4H-silicon carbide in P6_3mc, No. 186, germanium hopping between interstitial positions, path: the lowest for long-range travel within one plane, charge +2 | r2SCAN (remark: a rival form or path lies close; not checked against measurements) | migration barrier at a hydrostatic volumetric strain of -1.5%: 2.095 eV | migration barrier at a hydrostatic volumetric strain of +1.5%: 2.018 eV | migration energy at -2% biaxial strain in the (001) plane: 2.284 eV | migration energy at +2% biaxial strain in the (001) plane: 1.899 eV | migration energy at -1% strain under uniaxial stress along [100], most favorable orientation: 2.034 eV | migration energy at +1% strain under uniaxial stress along [100], most favorable orientation: 1.976 eV
cleavage of the GeCl3–NiPr2 bond in gas-phase GeCl3(NiPr2) | PBE0-D3(BJ)//ωB97X-D3(BJ) (remark: not checked against measurements) | bond strength (BDE, 0 K): 2.87 eV
gas-phase formation of Rh(HCOO)(CO)2 and HCl from RhCl(CO)2 and HCOOH by protonolysis | transition-state theory with Eckart tunneling on r2SCAN-D4//ωB97X-D3(BJ) (remark: the same calculation in ωB97M-V missed its lab check on rates; overstated, as the saddle lies below the reactants) | log10 k_HPL at 100 °C (k in cm³/molecule/s): -10.2 | log10 k_HPL at 200 °C (k in cm³/molecule/s): -11.2 | log10 k_HPL at 300 °C (k in cm³/molecule/s): -11.8 | log10 k_HPL at 400 °C (k in cm³/molecule/s): -12.3
SiCl2N(CH3)2* ⟶ SiClN(CH3)2* + Cl* dissociation on the mixed Ru/Si-terminated (110) facet of RuSi (CsCl type) | harmonic transition-state theory on RPBE//rev-vdW-DF2 | 200 °C forward rate constant, log10(k/s⁻¹): 7.4 | 300 °C forward rate constant, log10(k/s⁻¹): 8.5 | 400 °C forward rate constant, log10(k/s⁻¹): 9.2 | log10 of the reverse rate coefficient in s⁻¹ per surface site at 300 °C, for unit coverages of the reacting species: 9.3
sublimation Ga2(NEt2)2(tBu)2H2(s) → Ga2(NEt2)2(tBu)2H2(g), molecular crystal, space group P21/c, Z = 2 in the primitive cell | r2SCAN+rVV10//rev-vdW-DF2 (remark: the same calculation in rev-vdW-DF2 missed its lab check on differences between like compounds) | E_sub (no ZPE or thermal corrections): 120.5 kJ mol⁻¹ | molar enthalpy of sublimation at T = 298 K, taken as the electronic sublimation energy minus 2RT: 115.5 kJ mol⁻¹
amorphous InGaZnO4 with a low mass density of 4.75 g cm⁻³, O atom (bonded to 4 In; 3.76 Å from the defect) at an O vacancy (charge +2; the missing O was bonded to 1 In, 1 Ga and 1 Zn; nearest metals In at 2.3 Å, Zn at 2.4 Å, Ga at 2.7 Å, Zn at 2.9 Å and Zn at 3.5 Å) | LAK on r2SCAN geometries (remark: such values missed their lab check; a learned potential made the glass; includes a lasting rearrangement of the glass; the sign means little, as η is near 1) | oxygen-17 quadrupolar coupling C_Q: -2.31 MHz
bare (110) face of RuAl, surface Ru atom (bonded to 6 Al and 4 Ru, and to Br of the adsorbate; 0.1 Å above the adsorbate-free surface's top heavy atom; one of 4 alike) beside reacted Br2 (split into 2 × Br (on Ru)), θ = 1.00 nm⁻² | r2SCAN on r2SCAN+rVV10 geometries (remark: other products may be lower) | initial-state Bader charge of Ru (no core hole): -1.54 e | final-state Bader charge of Ru, including the core-hole charge: -1.41 e
gaseous RhBr2, name: rhodium dibromide | binary-encounter-Bethe (BEB) theory on Hartree-Fock orbitals with an ωB97M-V threshold (remark: not checked against measurements; Hartree-Fock's electronic state may differ from DFT's) | total electron impact ionisation cross-section at 10 eV: 0.0121 Å² | total electron impact ionisation cross-section at 12 eV: 0.576 Å² | total electron impact ionisation cross-section at 15 eV: 2.62 Å² | total electron impact ionisation cross-section at 20 eV: 5.64 Å² | total electron impact ionisation cross-section at 30 eV: 9.34 Å² | total electron impact ionisation cross-section at 50 eV: 12.0 Å²
Si–O bond scission by OH⁻(aq) in the As-doped oxide cluster model SiF3-OAs(OH)2, microsolvated by 3 extra waters, 1 mol/L etchant, associative route | PBE0-D3(BJ)/SMD//B3LYP-D4 (remark: this method missed its lab check) | G_rel of the reactant complex (RC) at 25 °C, with the infinitely separated reactants set to zero: -19.5 kJ mol⁻¹ | ΔG_TS1 referenced to the separate reactants (Si–O bond making and H transfer, T = 25 °C): 0.9 kJ mol⁻¹ | Gibbs free energy at 25 °C of adduct intermediate Int1 referenced to the infinitely separated reactants: -69.2 kJ mol⁻¹ | free energy of the second transition state (formation of the Si–O bond) relative to the isolated reactants at 25 °C: -30.1 kJ mol⁻¹ | Gibbs free energy change from the separated reactants to the second intermediate, an adduct, at 25 °C: -36.5 kJ mol⁻¹ | Gibbs free energy change at 25 °C from the separated reactants to the third transition state (3 H transfers): -10.2 kJ mol⁻¹
3C-SiC (F-43m) with As on 6.25% of the C sites (3.0×10²¹ cm⁻³), periodic array of neutral dopants, at the undoped r2SCAN lattice, no spin-orbit coupling | HSE06 on r2SCAN geometries (remark: not checked against measurements) | free-electron density normalized to the dopant density (n/N_dop): 1 | calculated E_g (undoped host): 2.223 eV
GaN in P63mc, ordered alloy with Cd on 1 of 8 Ga sites, wurtzite structure, neutral Ga7CdN8 cell of symmetry P3m1, in shear on (10-10) along [-12-10], other stresses relaxed | r2SCAN (remark: run without spin, though a magnetic state lies lower at the highest stress) | separation of the gallium–nitrogen neighbours most extended by the load when sheared to 17.5% strain: 2.029 Å | separation of the gallium–nitrogen neighbours most extended by the load when sheared to 21% strain: 2.044 Å | separation of the gallium–nitrogen neighbours most extended by the load when sheared to 24.5% strain: 2.061 Å | separation of the gallium–nitrogen neighbours most extended by the load when sheared to 28% strain: 2.088 Å
rhombohedral barium titanate in R3m, No. 160, boron at the barium position | r2SCAN | d_min(B–O), q = +1: 1.39 Å | displacement of B from the lattice site in charge state +1: 1.70 Å
cubic (B1) Al0.75Sc0.25N with 6.25% Mg on the cation sublattice and 2.08% compensating vacancies on the N sublattice, fully relaxed, single Al33Sc12Mg3N47 SQS | HSE06 on r2SCAN+rVV10 geometries (remark: this method missed its lab check) | calculated bandgap energy (counting any defect levels): 1.8 eV
TiN(111), with a full layer of O in the places of the next N, and H on one O in three, reaction H2 → H* + H*, 0.93 nm² cell | RPBE//r2SCAN+rVV10 (remark: not checked against measurements) | reaction energy before product desorption, relative to the separated reactants: 1.33 eV
H-terminated Si(100)-(2×1), one H per dimer atom, etch step (*Si)2(*SiH)SiCl + HCl(g) → (*Si)(*SiH)SiCl2 + *SiH (HCl breaking the Si-Si back bond), surface unit cell of 1.18 nm² | rev-vdW-DF2//r2SCAN+rVV10 (remark: not checked against measurements; other bonds change too) | reaction energy from the separated reactants to the product: -0.11 eV
amorphous indium gallium zinc oxide with an atomic ratio of In:Ga:Zn = 4:1:1, O atom (bonded to 1 In, 1 Ga and 1 Zn; 3.31 Å from the defect) at an O vacancy (charge +2; the missing O was bonded to 3 In and 1 Ga; nearest metals Ga at 1.6 Å, In at 2.1 Å, In at 2.5 Å, In at 2.8 Å and In at 3.3 Å) | HSE06 on r2SCAN geometries (remark: such values missed their lab check; a learned potential made the glass) | oxygen-17 quadrupolar coupling C_Q: 3.93 MHz
Ta-doped Σ5 (210)[001] symmetric tilt grain boundary in fcc Rh, replacing Rh, 3.1 solute atoms per nm² | PBEsol + Landauer transport (remark: the same calculation in r2SCAN missed its lab check on pure metals' clean boundaries; may not be converged) | change in specific resistance relative to the clean grain boundary: 0.166 fΩ m² | resistance–area product (RA): 0.483 fΩ m² | ⟨R⟩, average electron reflection probability: 53.1 % | Landauer conductance per unit area: 1.099 ×10¹⁵ S/m²
polar Pca2_1 Hf0.5Zr0.5O2(001) slab between the (110) faces of two tungsten electrodes shorted together, 8 cation planes thick, ordered alloy, bcc W strained to fit the film, abrupt single-domain model, polarization counted from cubic fluorite, with 1/6 O removed for each outermost cation at its top interface, polarized toward the top interface | TASK on r2SCAN+rVV10 geometries (remark: the same calculation in HSE06 missed its lab check) | electron SBH at the interface on the tail side of the polarization vector: 1.93 eV | conduction-band offset from the electrode Fermi level (P toward the interface): 2.11 eV | Φ_p (P pointing away from the interface): 3.42 eV | depth of the valence-band maximum below the electrode Fermi level (P toward the interface): 3.24 eV
Si(110) with H termination away from the reaction site, reaction SnH3* → SnH* + H2(g) (elimination from an adsorbed fragment; the group's H leaves with one of its own H atoms) at two bonded surface atoms (Ge-SnH3 and Ge-H), surface cell area 1.25 nm² | HSE06-D3(BJ)//r2SCAN+rVV10 (remark: not checked against measurements; a higher saddle may lie on the way; the surface rearranged as it relaxed) | ΔE‡: 1.43 eV | barrier for the back reaction of the adsorbed products: 0.93 eV
m-HfO2(010) with TiN(001) top and bottom electrodes, Ti atom (bonded to 6 N at 2.07 to 2.17 Å; bonded to the added N; in the electrode's outer plane) at interstitial N (2.1 Å into the monoclinic HfO2(010) from the electrode's outer plane) in a stack | r2SCAN (remark: one small model of the interface; the stack has a lower, rebuilt form; includes a wider rearrangement of the stack; atoms move off their sites) | ground-state atoms-in-molecules (AIM) charge on Ti: 1.92 e
surface step cyclo[CH(SiCl2)CHCHCHCH]* → (Cp)* + SiCl2* on the Si-terminated C54-TiSi2(111) surface | harmonic transition-state theory on rev-vdW-DF2 (remark: this method missed its lab check on barriers) | 200 °C forward rate constant, log10(k/s⁻¹): 8.9 | 300 °C forward rate constant, log10(k/s⁻¹): 9.6 | 400 °C forward rate constant, log10(k/s⁻¹): 10.0
bare Pt(111), one impact of a neutral 6.8 eV Xe atom, incident at 30° from the normal, on a line that passes 1.75 Å from Pt at the top and 1.50 Å from Pt at the top, slab at 0 K, depths below the host's highest atom, negative above it | r2SCAN molecular dynamics (remark: one trajectory, not a mean) | depth coordinate of the projectile at time 113.5 fs: -1.74 Å | depth coordinate of the projectile at time 149.5 fs: -1.78 Å | depth coordinate of the projectile at time 209.5 fs: -2.48 Å | depth coordinate of the projectile at time 269.5 fs: -3.33 Å | depth coordinate of the projectile at time 299.5 fs: -3.75 Å | depth coordinate of the projectile at time 359.5 fs: -4.58 Å
R-type WSe2 homobilayer with AbA BcB stacking, biaxial strain ε = -1%, site order: bottom to top, uppercase = anion | optB86b-vdW (remark: not checked against measurements) | electrostatic potential offset between vacuum plateaus (top minus bottom): -46.6 mV | wavenumber of the rigid-layer shear mode: 14.4 cm-1 | rigid-layer breathing mode frequency: 24.9 cm-1 | VB splitting at K (top two bands): 54 meV | difference in mean electrostatic potential at the atomic sites (upper layer minus lower): -44.5 mV
gas-phase ion-pair formation e⁻ + GaMe3(NHMe2) → GaMe2(NHMe2)⁺ + CH3⁻ + e⁻ | r2SCAN-D4//ωB97X-D3(BJ) (remark: not checked against measurements) | thermochemical threshold E_th(0 K): 8.04 eV
monoclinic-phase HfO2(-111) without adsorbates, recoil ejection of O from the surface, one trajectory with 10.97 eV imparted along the outward normal to the topmost atom, O, held to the surface by 2 O-Hf bonds, 1.31 nm² surface cell at 0 K | r2SCAN molecular dynamics | vertical rise Δz of O at 56.59 fs: 3.54 Å | vertical rise Δz of O at 69.07 fs: 4.02 Å
gaseous SOCl2, name: thionyl chloride | ωB97M-V without VV10//ωB97X-D3(BJ) | electric dipole moment: 1.52 D
polar orthorhombic (Pca21) HfO2 with Y on 6.25% of the cation sites, Si on 3.12% of the cation sites and compensating vacancies on 1.56% of the O sites, stress-free, one quasi-random Hf29Y2SiO63 cell | r2SCAN+rVV10 | cell volume normalised by the number of cation sites: 33.43 Å³ | mean polar displacement of the anions from their fluorite sites: 0.254 Å
thermal ALD of cobalt films on Co(0001) from Co(CO)3(NO), with H2 as the second reactant, doses: 10 Pa for 2 s then 100 Pa for 10 s, with 5 s purges | a mean-field microkinetic model on RPBE//rev-vdW-DF2 (worse than guessing on published processes) (remark: this model missed its lab check; the model has no sink for the precursor's carbon, so any that stays limits growth; no sign that the precursor is stable) | ALD window upper limit (scan range 50–400 °C): 400 °C
Si nitride Si-N bond cleavage by HF2⁻ (Si(NH2)2F-NHSiH3 cluster, aqueous phase), microsolvated by 4 extra waters, 1 mol/L etchant, associative route | ωB97M-V/SMD//B3LYP-D4 (remark: this method missed its lab check) | G_rel of the 3rd intermediate (adduct, T = 25 °C, zero at isolated reactants): -11.6 kJ mol⁻¹ | free energy of the H-transfer transition state TS4 relative to the isolated reactants at 25 °C: 2.7 kJ mol⁻¹ | ΔG(separated reactants → adduct Int4) at 25 °C: -2.1 kJ mol⁻¹ | Gibbs free energy of TS5 (H transfer) relative to the separated reactants at 25 °C: 15.7 kJ mol⁻¹ | free energy of intermediate 5 (adduct) at 25 °C with respect to the separated reactants: 9.0 kJ mol⁻¹ | ΔG‡ of the Si-N bond-breaking transition state TS6 with respect to the separated reactants at 25 °C: 11.8 kJ mol⁻¹
AlMe3 adsorbed on bare amorphous Al2O3, 0.90 intact molecules per nm² | RPBE-D3//r2SCAN+rVV10 (remark: not checked against measurements; one small patch, and a learned potential made the glass; at best metastable, as a reacted form is lower in r2SCAN+rVV10) | E_ads (vs. ½ Al2Me6): -1.84 eV
α-cristobalite SiO2(101) at a surface fluorine density of 4.9 nm⁻², etch step (*O)2SiF2 + H(g) → (*O)SiHF2 + *O• (H• breaking the Si-O back bond, from the Si side; once the site has reacted with 1 HF), surface unit cell of 1.63 nm² | HSE06-D3(BJ)//r2SCAN+rVV10 (remark: this method missed its lab check on barriers; semilocal DFT tends to lower or remove radicals' barriers) | E(TS) − E(adsorbed state): 2.59 eV | transition-state energy relative to the separated reactants: 2.55 eV | E_a,rev (from an intermediate): 0.78 eV | max_(i<j) (E_j − E_i) along the reaction path: 2.59 eV
β-silicon nitride, interstitial gold atom, charge-state-specific ground-state geometry | HSE06 (remark: not checked against measurements) | relaxation volume ΔV_rel of the -1 charge state, Fermi energy at the valence band edge: 5.1 Å³ | relaxation volume for q = -1, E_F at the CBM: 2.9 Å³ | linear strain dependence of the formation energy under in-plane biaxial tension on (001), defect charge -1, Fermi level pinned at the valence band edge: -147 meV/% | linear coefficient of E_f(ε) for uniaxial stress in the [100] direction, ε > 0 in tension, charge state -1, ε_F at the VBM: -42 meV/%